AlN, Hf_Al–Zn_Al pair, charge +1, spin 1/2, about Cs symmetry, nucleus: Al with 4 N at 1.89 to 1.90 Å, 2.89 Å from the atom with the most spin by HSE (remark: the isotropic part lacks core polarization) -> principal ²⁷Al hyperfine coupling of smallest magnitude 6.59 MHz, aluminum-27 A-tensor principal value ranked second by magnitude 6.60 MHz, ²⁷Al principal hyperfine constant Aii (largest in magnitude) 7.82 MHz